Computed values

Task: estimate the r2SCAN meta-GGA result for La5Ni5Zn2 [C2/m].
Answer: Bader volume averaged over La sites 23.6 Å3, Bader volume averaged over Ni sites 21.0 Å3 and Bader volume averaged over Zn sites 19.1 Å3

Task: estimate the r2SCAN meta-GGA result for the gadolinium copper oxide GdCuO3 [#167].
Answer: Bader volume averaged over Gd sites 14.0 Å3, Bader volume averaged over Cu sites 7.1 Å3 and Bader volume averaged over O sites 11.0 Å3

Q: What does r2SCAN meta-GGA give for Sr2DyRuO6 [P21/c]?
A: The Bader volume averaged over Sr sites is 16.4 Å3, the Bader volume averaged over Dy sites is 12.8 Å3, the Bader volume averaged over Ru sites is 9.7 Å3 and the Bader volume averaged over O sites is 13.6 Å3.

Q: What does r2SCAN meta-GGA give for Y2Ge2O7 [#2]?
A: The Bader volume averaged over Y sites is 12.5 Å3, the Bader volume averaged over Ge sites is 7.8 Å3 and the Bader volume averaged over O sites is 14.4 Å3.

Q: What does r2SCAN meta-GGA give for La2Ta2O5Se2 [I4/mmm]?
A: The Bader volume averaged over La sites is 18.9 Å3, the Bader volume averaged over Ta sites is 11.0 Å3, the Bader volume averaged over O sites is 14.8 Å3 and the Bader volume averaged over Se sites is 28.8 Å3.

Q: What does r²SCAN+rVV10 give for C18H15NO4 [#2]?
A: The Bader volume averaged over C sites is 9.4 Å3, the Bader volume averaged over H sites is 6.1 Å3, the Bader volume averaged over O sites is 14.6 Å3 and the Bader volume averaged over N sites is 13.4 Å3.

Q: What does r2SCAN meta-GGA give for Y3RuPt2InSn2 [Amm2]?
A: The Bader volume averaged over Y sites is 15.1 Å3, the Bader volume averaged over Ru sites is 22.1 Å3, the Bader volume averaged over Pt sites is 28.5 Å3, the Bader volume averaged over In sites is 22.1 Å3 and the Bader volume averaged over Sn sites is 23.2 Å3.

Q: What does r²SCAN+U give for Ce2SiO4Te [#57]?
A: The Bader volume averaged over Ce sites is 18.4 Å3, the Bader volume averaged over Si sites is 2.8 Å3, the Bader volume averaged over O sites is 13.8 Å3 and the Bader volume averaged over Te sites is 37.2 Å3.

Q: What does r²SCAN+rVV10 give for C13H13N3O2S [#2]?
A: The Bader volume averaged over C sites is 9.1 Å3, the Bader volume averaged over H sites is 6.2 Å3, the Bader volume averaged over O sites is 14.9 Å3, the Bader volume averaged over N sites is 16.1 Å3 and the Bader volume averaged over S sites is 25.7 Å3.

Q: What does r²SCAN+U give for the cobalt ruthenium fluoride CoRuF6 [#148]?
A: The Bader volume averaged over Co sites is 9.0 Å3, the Bader volume averaged over Ru sites is 10.5 Å3 and the Bader volume averaged over F sites is 13.4 Å3.

Q: What does r2SCAN meta-GGA give for intermetallic CoPtZnGa [#216]?
A: The Bader volume averaged over Co sites is 11.8 Å3, the Bader volume averaged over Pt sites is 19.6 Å3, the Bader volume averaged over Zn sites is 10.5 Å3 and the Bader volume averaged over Ga sites is 11.4 Å3.

Q: What does r2SCAN meta-GGA give for Mg3PN [#167]?
A: The Bader volume averaged over Mg sites is 5.5 Å3, the Bader volume averaged over P sites is 36.0 Å3 and the Bader volume averaged over N sites is 19.5 Å3.